First-principles data

| Formula | Space group | Method | Result |
|---|---|---|---|
| C3H14FInN2O6P2 | No. 2 | r2SCAN+rVV10 | stiffness coefficient c45 -2.3 GPa; stiffness coefficient c46 -0.7 GPa; stiffness coefficient c56 -0.6 GPa |
| KC8 | No. 70 | r2SCAN | stiffness coefficient c11 665 GPa; stiffness coefficient c12 88.5 GPa; stiffness coefficient c13 5.5 GPa; stiffness coefficient c22 665 GPa; stiffness coefficient c23 6.4 GPa; stiffness coefficient c33 50.8 GPa |
| SrLa8Co4 | No. 87 | r2SCAN | stiffness coefficient c11 30.5 GPa; stiffness coefficient c12 24.4 GPa; stiffness coefficient c13 28.6 GPa; stiffness coefficient c33 46.1 GPa; stiffness coefficient c44 11.6 GPa; stiffness coefficient c66 13.5 GPa |
| C14H26CdN2O12 | P-1 | r2SCAN+rVV10 | stiffness coefficient c44 24.2 GPa; stiffness coefficient c55 7.3 GPa; stiffness coefficient c66 4.7 GPa; stiffness coefficient c14 -3.3 GPa; stiffness coefficient c15 1.7 GPa; stiffness coefficient c16 1.2 GPa |
| Ca2Pd3AuGa4 | P-4m2 | r2SCAN | stiffness coefficient c11 110 GPa; stiffness coefficient c12 66.3 GPa; stiffness coefficient c13 94.4 GPa; stiffness coefficient c33 112 GPa; stiffness coefficient c44 25.2 GPa; stiffness coefficient c66 12.6 GPa |
| Sr3Y(BO3)3 | No. 148 | r2SCAN | stiffness coefficient c15 10.5 GPa |
| Sr2Rh3 | Cmce | r2SCAN | stiffness coefficient c11 119 GPa; stiffness coefficient c12 58.1 GPa; stiffness coefficient c13 80.5 GPa; stiffness coefficient c22 94.6 GPa; stiffness coefficient c23 50.9 GPa; stiffness coefficient c33 117 GPa |
| Zn9Mn3(PO4)8 | No. 2 | r2SCAN+U | stiffness coefficient c44 22.1 GPa; stiffness coefficient c55 28.2 GPa; stiffness coefficient c66 26.9 GPa; stiffness coefficient c14 -9.8 GPa; stiffness coefficient c15 2.4 GPa; stiffness coefficient c16 4.8 GPa |